{"compound": "C", "space_group": "Fd-3m", "system": "O on C's site next to Sn on C's site, charge -1, C1 symmetry, local vibrational mode: the only one, mainly a stretch of C-O", "method": "PBEsol at r2SCAN's lattice", "wave number within the harmonic approximation [cm^-1]": 1501}
{"compound": "fluorinated monoclinic HfO2(-111), with 18.3 F per nm²", "system": "reaction Hf(CH3COO)* + 3 F* → Hf vacancy + HfF3(CH3COO)(g) at a top Hf atom (originally bonded to 6 F; already out on the surface, 6.3 Å from its lattice site), in a rebuilt form of the surface, 1.31 nm² cell", "method": "HSE06-D3(BJ)//r2SCAN+rVV10", "remark": "not checked against measurements; the surface has many rebuilt forms, and lower ones may exist; the surface is metastable, as it has a lower form", "etch product desorption energy [eV]": 3.11}
{"compound": "anatase TiO2 co-doped with 1 Sb on Ti and 1 N on O sites per 16 formula units", "system": "lowest arrangement found, stress-free, space group Pm, the ideal anatase cell's axes a ≤ b", "method": "LDA", "remark": "the same calculation in r2SCAN+rVV10 missed its lab check", "ω_soft (E ∥ a) [cm^-1]": 249, "wavenumber of the soft transverse optical phonon polarised along b [cm^-1]": 247, "soft-mode frequency ωs in the c direction [cm^-1]": 328, "soft-mode dielectric strength normalised to the sum over all polar phonons (E ∥ a)": 0.56, "soft-mode fraction of the ionic dielectric constant along b": 0.61, "fraction of the c-axis ionic permittivity due to the soft mode": 0.11}
{"compound": "Zn4SeS3", "space_group": "P-43m", "system": "B on Se's site, an ordered alloy, in the growth that favours it most, with chemical potentials relative to the elements of -0.04 eV for B and -1.7 eV for Se", "method": "r2SCAN with HSE06 band edges", "remark": "not checked against measurements", "formation energy (EF = Eg/2) [eV]": 4.10}
{"compound": "OH-terminated α-Al2O3(0001) with 15.3 bridging OH nm⁻²", "system": "band of the bend of CH bonded to two C and Ru (mixed with the C-C stretch of CH bonded to two C and Ru; the 2nd highest in wavenumber of 5 such; 2 modes per cell) at the reacting site after the step O-H* + Ru(EtCp)2 → O-Ru(EtCp)* + EtCpH, 1.4 nm² cell", "method": "rev-vdW-DF2", "remark": "not checked against measurements; the product may have lower forms", "out-of-plane IR intensity per cell [km/mol]": 2.5}
{"compound": "α-quartz SiO2", "space_group": "P3221", "system": "C on O's site next to interstitial Cu, net spin 1 μB at charge +2 and 2 μB at charge +1", "method": "r2SCAN", "remark": "may be a broken-symmetry spin state; the spin is unsure; one vibration describes it poorly; such values missed their lab check", "electron–phonon coupling strength (Huang–Rhys factor) in charge state +2, from the geometry of charge state +1": 39, "effective phonon frequency ħΩ for charge state +2 in the +2/+1 configuration coordinate diagram [meV]": 14, "electron–phonon coupling strength (Huang–Rhys factor) in charge state +1, from the geometry of charge state +2": 61, "effective phonon frequency ħΩ for charge state +1 in the +2/+1 configuration coordinate diagram [meV]": 12, "PL band width W(0 K) for electron capture by the +2 state [eV]": 0.52}
{"compound": "reaction Ru(dmbd)(CO)3* → Ru(CH3C(CH2)C(CH2)CH2)(CO)3* + H* on Ru(10-15) precovered with 11.8 H per nm²", "system": "1.69 nm² cell, dmbd: 2,3-dimethylbutadiene", "method": "r2SCAN+rVV10//rev-vdW-DF2", "remark": "the same calculation in rev-vdW-DF2 missed its lab check on clean surfaces' barriers", "apparent activation energy relative to the gas-phase reactant [eV]": -1.86}
{"compound": "Re_n (n = 3) on bare rutile-phase TiO2(110)", "system": "lowest form found, unreacted with the surface", "method": "r2SCAN+rVV10", "remark": "this method missed its lab check; rests on an intact structure that is metastable against reacting with the surface; depends on the slab's thickness", "island binding energy per atom with respect to well-separated adatoms (> 0 if bound) [eV]": 1.96, "energy required to detach a single atom from the cluster onto the bare surface as an isolated adatom [eV]": 2.72}